First-principles data

WO$_{3}$ (tungsten trioxide) in P$\bar{4}$2$_{1}$m, +2% biaxial strain in the (001) plane by DFT-PBE => mean electron mass 0.47 m_e; vs experimental value: unstrained WO3 (P21/c): electron mass = 0.9 m_e (298 K, approximate value)